Calculated properties

anatase TiO2 with 1 W for Ti and 2 N for O in 16 formula units, lowest arrangement found, stress-free, space group Pm
functional: DD-PBE0 on r2SCAN+rVV10 geometries
remark: not checked against measurements
calculated band-gap energy: 2.99 eV

amorphous In-Ga-Zn oxide (In:Ga:Zn = 5:1:6), Ga atom (with a share of the trapped electrons; neighbours O at 1.86, 1.92 and 2.08 Å; nearest metal Zn at 2.40 Å; 2.67 Å from the defect) at an O vacancy holding one H (charge -1; as H on metal; the missing O was bonded to 3 In and 1 Ga; nearest metals In at 2.2 Å, In at 2.6 Å, Ga at 2.7 Å, In at 2.8 Å and In at 3.3 Å)
functional: r2SCAN
remark: a learned potential made the glass; it may ionize in a larger cell; metals trap two of the electrons, and in HSE06 such forms are almost never as stable as charge +1
number of s electrons gained within the atom's sphere on introducing the defect: 0.13

wurtzite Al₀.₇₅Sc₀.₂₅N with 8.33% Ca and 8.33% Zr on the cation sublattice, stress-free, one quasi-random Al28Sc12Zr4Ca4N48 cell, uniform polarization reversal through the layered hexagonal structure
functional: PBEsol
remark: not checked against measurements
ferroelectric switching barrier: 49.6 meV per formula unit
E_reversed − E_initial (dopants fixed in place): 8.1 meV per formula unit
P_sp (half the switching charge along c): 98.3 μC/cm2

thermal ALD of NiAl on Al-terminated NiAl(100) from NiCl2, then Al(N(CH3)2)3, then H2, doses: 10 Pa for 2 s then 100 Pa for 10 s then 100 Pa for 10 s, with 5 s purges
functional: a mean-field microkinetic model on rev-vdW-DF2 (worse than guessing on published processes)
remark: this model missed its lab check; growth may be false or begin too cold, as the functionals may put it too far downhill; growth from the precursor alone may be false; saturation is unsure, as dense layers rebuild the surface; by-products leave only because the model's crowding weakens their binding; unlimited, CVD-like growth from an endless supply of gas, off the film's composition, with solid C favoured; the amount may depend on the film's assumed reach
net Al loading per cycle at T = 400 °C: 110 atoms/nm²
net Ni loading per cycle at T = 400 °C: 28 atoms/nm²

OH-covered a-Al₂O₃ with 7.2 OH nm⁻², reaction O-H* + Si2Cl6 → O-Si(SiCl3)Cl2* + HCl (first ligand exchange; SiCl3 = trichlorosilyl), 1.11 nm² cell
functional: transition-state theory on rev-vdW-DF2//r2SCAN+rVV10
remark: r2SCAN+rVV10 missed its lab check on barriers; a higher saddle may lie on the way; one patch of a glass that a learned potential made; other bonds change too
log10 of the rate constant in s⁻¹ from the adsorbed state at 100 °C: 11.5
log10 of the rate constant in s⁻¹ from the adsorbed state at 200 °C: 11.8
log10 of the rate constant in s⁻¹ from the adsorbed state at 300 °C: 11.9
log10 of the rate constant in s⁻¹ from the adsorbed state at 400 °C: 12.0

threefold-coordinated Ge atom with one dangling bond and three Ge neighbours, near the interface between HfO₂ and Ge(001), 0.7 Å into the Ge from interface 2, the lower (001) face of Ge against HfO2, total charge 0, reaction: Ge-H + H′2 → Ge-H′ + HH′
functional: HSE06 + transition-state theory with a kT/h prefactor
remark: one path at one site in one model; an end point may not be fully relaxed; more than one step, with one saddle converged; not checked against measurements
common logarithm of the zero-point-corrected back-reaction rate in s⁻¹ at 125 °C: -2.8
common logarithm of the zero-point-corrected back-reaction rate in s⁻¹ at 400 °C: 3.8

Bi3SbTe6 (space group R-3m), interstitial Cr, an ordered alloy
functional: HSE06
remark: a lower state may be missing; a further charge may be stable; this method missed its lab check
upper limit of the stable charge-state range: 2 e
minimum stable charge q_min: 0.00 e

RuCl₂(CO)₃(ads) → RuCl₂(CO)₂(ads) + CO(ads) on the Al-terminated (100) surface of RuAl at a CH₃CH(CH₂)CH₃ precoverage of 1.9 nm⁻², 1.07 nm² cell
functional: r2SCAN+rVV10//rev-vdW-DF2
remark: the same calculation in rev-vdW-DF2 missed its lab check on clean surfaces' barriers; it may split as it lands
intrinsic activation energy of the surface step, from the adsorbed reactant: 0.72 eV

reaction Si2H6* → 2 SiH3* on Si-terminated IrSi(011) (axes b < a < c) precovered with 8.9 Cl per nm², 1.57 nm² cell
functional: RPBE//rev-vdW-DF2
remark: not checked against measurements
ΔE_rxn (species adsorbed separately): -0.69 eV

the gas-phase dissociative electron attachment e⁻ + BCl2(acac) → BCl(acac)⁻ + Cl, acac: acetylacetonato
functional: CCSD(T)//ωB97X-D3(BJ)
remark: not checked against measurements
thermodynamic threshold (T = 0 K): 2.91 eV

1T-HfS2 (space group P-3m1), Ba on Hf's site, with the pure elements as reservoirs
functional: HSE06
remark: a lower state may be missing; a hybrid suits this metal reservoir poorly; not checked against measurements
formation energy E_f of the defect with charge -2 for a Fermi level at the top of the valence band: 6.16 eV

bare monoclinic ZrO2(-111), recoil ejection of O from the surface, kick 50° from the outward normal at a random open azimuth to the O atom, which has 2 O-Zr bonds to the surface and is outermost, 1.33 nm² cell at 0 K, one trajectory after a recoil of 16.78 eV
functional: r2SCAN molecular dynamics
F_restoring on O at t = 5.82 fs: 1.35 eV/Å
F_restoring on O at t = 12.09 fs: 4.44 eV/Å
F_restoring on O at t = 18.98 fs: 3.08 eV/Å
F_restoring on O at t = 28.28 fs: 1.89 eV/Å
F_restoring on O at t = 40.44 fs: 0.73 eV/Å
F_restoring on O at t = 54.45 fs: 0.26 eV/Å

α-quartz germania (space group P3₁21), Pt in an interstitial position (Ptᵢ)
functional: r2SCAN
Q_Bader(Pt), q = +3: 1.35 e
Q_Bader(Pt), q = +2: 0.91 e
Q_Bader(Pt), q = +1: 0.54 e
Q_Bader(Pt), q = 0: 0.07 e

O vacancy near the interface of amorphous Al₂O₃ on the (001) surface of bixbyite In₂O₃, 0.0 Å into the amorphous Al2O3 from interface 2, at a site bonded to 2 Al + 2 In
functional: TASK
remark: one site in one model; the defect moves or rebonds away from this site; includes a wider rearrangement of the stack; not converged with the cell's size; a lower structure may be missing; the same calculation in HSE06 missed its lab check
+2/0 ionization level above the VBM of bixbyite In₂O₃: 2.04 eV

gas-phase dissociative ionization e⁻ + Ni(OH)(dmap) → Ni(OH)⁺ + dmap + 2 e⁻, dmap: 1-dimethylamino-2-propoxo
functional: r2SCAN-D4//ωB97X-D3(BJ)
remark: not checked against measurements
thermodynamic threshold (T = 0 K): 12.77 eV

beta-silicon nitride (space group P6₃/m), substitutional Ti on the Si site neighboring substitutional P on the Si site (Ti_Si–P_Si), charge 0, spin 1/2, about C1 symmetry, nucleus: Si with 4 N at 1.67 to 1.74 Å, 2.98 Å from the atom with the most spin
functional: DD-PBE0 on HSE06 geometries
net spin within the atom's Voronoi cell: 0.005 electrons